DFT results

Q: What does DD-PBE0 give for F on O's site in amorphous In-Ga-Zn oxide (In:Ga:Zn = 4:1:1) (mean over sites) (remark: a learned potential made the glass; not checked against measurements; a lower hop is often missed; one hop doesn't show how mobile it is)?
A: The minimum hopping barrier E<sub>b</sub> of F in charge state +1 is 1.63 eV.

Q: What does HSE06 hybrid DFT give for an O vacancy holding two H in amorphous In-Ga-Zn oxide (In:Ga:Zn = 3:1:2) (mean over sites) (remark: a learned potential made the glass; not checked against measurements)?
A: The minimum single-hop migration barrier of H among metal sites, q = 0 is 0.62 eV.

Q: What does HSE06 hybrid DFT give for an O vacancy capturing one H in amorphous In-Mg-O (In:Mg = 5:1) (averaged over sites) (remark: a learned potential made the glass; not checked against measurements; in r2SCAN it would probably ionise first at some sites)?
A: The minimum single-hop migration barrier of H among metal sites, q = +1 is 1.22 eV.

Q: What does HSE06 (relaxed in HSE06) give for an interstitial N2 molecule in amorphous In-Ga-Zn oxide (In:Ga:Zn = 3:2:1) (mean over sites beside voids) (remark: a learned potential made the glass; not checked against measurements; a lower hop is often missed; one hop doesn't show how mobile it is)?
A: The minimum E<sub>a</sub> for one intersite jump of N<sub>2</sub> (q = 0) is 1.60 eV.